a collision-limit estimate on r2SCAN-D4//PBE0-D3(BJ) predicts that the gas-phase reaction MoOBr4 → MoOBr3 + Br (remark: not checked against measurements) has a log10(k∞,max/s⁻¹) at 200 °C of 0.2, a log10(k∞,max/s⁻¹) at 300 °C of 3.2 and a log10(k∞,max/s⁻¹) at 400 °C of 5.3. DD-PBE0 gives a peroxide O-O dimer (self-trapped holes, defect charge +2) in amorphous In-Zn-O (2:1 In:Zn) (on atoms within a few Å of an O site at the top of the valence band, originally bonded to Zn at 1.91 Å, Zn at 2.13 Å, In at 2.14 Å, In at 2.18 Å, Fermi level at the conduction band minimum, against the perfect film) (remark: a learned potential made the glass; not checked against measurements, and a related check on crystals missed; one site in one model; includes a lasting rearrangement of the glass) an E_form, charge state +2 of 2.47 eV.